Computed values

| crystal | system | functional | remark | result |
|---|---|---|---|---|
| thermal ALD of CoSi on Co/Si-terminated CoSi(100) using Co(CO)3(NO) and then SiH4 | doses: 10 Pa for 2 s then 100 Pa for 10 s, with 5 s purges | a mean-field microkinetic model on rev-vdW-DF2 (worse than guessing on published processes) | this model missed its lab check; growth from the precursor alone may be false; the model has no sink for the precursor's carbon, so any that stays limits growth; saturation is unsure, as dense layers rebuild the surface; no growth of CoSi, with solid SiO2 favoured; that may be false, as this functional puts deposition too far uphill; the precursor alone deposits more if its residues can form a compound; not yet steady | net Co growth per cycle at 200 °C 0.12 atoms/nm²; net Si growth per cycle at 200 °C 0.24 atoms/nm² |
| thermal ALD of CoSi2 on Co/Si-terminated CoSi2(110) from Co(CH2CHCH2)(CO)3, then SiH4, then H2 | doses: 10 Pa for 2 s then 100 Pa for 10 s then 100 Pa for 10 s, with 5 s purges | a mean-field microkinetic model on rev-vdW-DF2 (worse than guessing on published processes) | this model missed its lab check; the model has no sink for the precursor's carbon, so any that stays limits growth; no growth of CoSi2; that may be false, as this functional puts deposition too far uphill; not yet steady | net Co growth per cycle at 100 °C 0.012 atoms/nm²; net Si growth per cycle at 100 °C 0.024 atoms/nm² |
| plasma-free ALD of Co metal on Co(0001) with CoH(PF3)4 and cyclohexa-1,3-diene | doses: 10 Pa for 2 s then 100 Pa for 10 s, with 5 s purges, chd: 1,3-cyclohexadiene | a mean-field microkinetic model on RPBE//rev-vdW-DF2 (worse than guessing on published processes) | this model missed its lab check; no growth of Co; that may be false, as this functional puts deposition too far uphill | net Co growth per cycle at 100 °C 0.00 atoms/nm²; net Co growth per cycle at 200 °C 0.00 atoms/nm² |